formula  space group  system  method  remark  result
diamond cubic Si  Fd-3m  interstitial Os, charge +1, spin 1/2, about D2d symmetry, nucleus: Si with 4 Si at 2.33 to 2.39 Å and 1 Os at 2.46 Å, 2.46 Å from the atom with the most spin, mean of 4 alike  PBEsol on HSE06 geometries  sensitive to the k-mesh  net unpaired spin inside the atomic Voronoi polyhedron 0.068 electrons
sinoite (disilicon dinitride oxide)  -  H_i–H_i pair, charge +1, spin 1/2, about C1 symmetry, nucleus: Si with 1 O at 1.61 Å and 3 N at 1.70 to 1.82 Å, 3.35 Å from the atom with the most spin  DD-PBE0 on HSE06 geometries  this charge is never the stable one  net unpaired spin inside the atomic Voronoi polyhedron 0.000 electrons
monoclinic hafnium oxide  -  In_Hf–Va_O pair, charge -2, spin 1/2, on the O site with 3 Hf at a mean 2.08 Å, about C1 symmetry, nucleus: Hf with 6 O at 2.10 to 2.24 Å, with the most spin  HSE  -  net unpaired spin inside the atomic Voronoi polyhedron 0.377 electrons; atomic s spin population ρs (PAW sphere) 0.002 electrons; local p-channel spin population (PAW-sphere projection) 0.004 electrons; atomic d spin population ρd (PAW sphere) 0.290 electrons
quartz (silica)  No. 154  C_O–Cu_i pair, charge 0, spin 1/2, about C1 symmetry, nucleus: Si with 3 O at 1.63 to 1.65 Å and 1 C at 1.76 Å, 1.76 Å from the atom with the most spin, mean of 2 alike  PBEsol on HSE06 geometries  -  net unpaired spin inside the atomic Voronoi polyhedron 0.027 electrons
4H-SiC  P63mc  N on C's site next to interstitial O, 4H polytype, charge 0, spin 1/2, on the quasi-cubic site of C, about Cs symmetry, nucleus: Si with 4 C at 1.88 to 1.89 Å, 2.71 Å from the atom with the most spin, mean of 2 alike  DD-PBE0 on HSE06 geometries  this charge is never the stable one  net unpaired spin inside the atomic Voronoi polyhedron 0.043 electrons
β-silicon nitride  No. 176  point defect Fe_i, charge +2, spin 2, about Ci symmetry, nucleus: Si with 4 N at 1.70 to 1.77 Å, 2.83 Å from the atom with the most spin, mean of 2 alike, the lower in isotropic coupling's size of 2 such  HSE  -  net unpaired spin inside the atomic Voronoi polyhedron -0.002 electrons; local p-channel spin population (PAW-sphere projection) -0.001 electrons
ZB indium phosphide  -  point defect P_i, charge +2, spin 1/2, about C3v symmetry, nucleus: P with 4 In at 2.56 to 2.57 Å, 3.19 Å from the atom with the most spin  DD-PBE0 on HSE06 geometries  this charge is never the stable one  net unpaired spin inside the atomic Voronoi polyhedron 0.013 electrons